Computed values

Calculations on Cl₆LuY (Fm3̄m, No. 225) with DFT (PBEsol) yield a volume of 34.4 Å³/atom.
Calculations on Cl₃K₂Rb (Immm, No. 71) with PET-OMAD-S (machine-learned potential) yield a volume of 31.9 Å³/atom.
With DFT (PBEsol), we obtain for Mg₅STe₄ (I4̄m2, No. 119) a volume of 30.8 Å³/atom.
With DFT-LDA, we obtain for RuTe₂Zr₆ (P6̄2m, No. 189) a volume of 20.7 Å³/atom.
Calculations on Ba₄S₅Sn (I4/m, No. 87) with DFT-LDA yield a volume of 29.4 Å³/atom.
Calculations on AuCa₂Cu (Cmmm, No. 65) with r2SCAN meta-GGA yield a volume of 22.8 Å³/atom.
Calculations on GeO₄Ti (I4₁/a, No. 88) with HSE06 hybrid DFT yield a volume of 9.4 Å³/atom.
With MACE-MPA-0 (machine-learned potential), we obtain for Au₄InSn₂ (Pbam, No. 55) (remark: doubtful: it relaxed to a cell whose proportions differ from the given one's by over 8%) a volume of 23.4 Å³/atom.